Crystal	Space group	Case	Method	Remark	Result
interstitial O in amorphous InGaZnO4 (cooling rate of 3 × 10¹² K/s)	-	at a site where it rests at charge 0 as a peroxide ion, with O bonded to Ga at 1.98 Å, In at 2.39 Å, In at 2.48 Å, and O bonded to Zn at 2.09 Å, Zn at 2.12 Å, Ga at 2.13 Å	DFT (r2SCAN)	a learned potential made the glass; not checked against measurements, and a related check on crystals missed; a single hole may be bound too weakly; one site in one model	transition level below conduction band (0/-1) 0.31 eV; transition level above valence band (0/-1) 1.23 eV
amorphous In-Ga-Zn oxide (In:Ga:Zn = 1:4:1)	-	Ga atom (bonded to 5 O; 3.13 Å from the defect) at an O vacancy (charge 0; the missing O was bonded to 3 Ga; nearest metals Ga at 1.5 Å, Ga at 1.7 Å, Ga at 2.3 Å, Ga at 3.1 Å and Zn at 3.1 Å)	DFT (r2SCAN)	not checked against measurements; a learned potential made the glass; with the core hole its sign may differ	initial-state Ga 1s binding-energy shift (relative to its element's mean in the defect-free film) 0.21 eV; initial-state Ga 1s binding-energy shift (relative to the same atom without the defect) -0.03 eV
gas-phase EI fragmentation MoClBr + e⁻ → [MoBr]⁺ + Cl + 2e⁻	-	-	PBE0-D3(BJ)//ωB97X-D3(BJ)	not checked against measurements	thermochemical threshold energy at 0 K 11.95 eV
diamond cubic silicon	Fd-3m	Au–H complex (Au_Si–H_i), charge -2, C3v symmetry, local vibrational mode: the only one, mainly a stretch of Au-H	DFT (r2SCAN)	-	anharmonic fundamental wavenumber (along this mode alone) 1836 cm-1; anharmonic first-overtone wavenumber 3564 cm-1; anharmonic fundamental wavenumber (with D in place of H) 1323 cm-1; anharmonic H/D wavenumber ratio 1.387; anharmonic change of the wavenumber (from the harmonic one) -5.4 %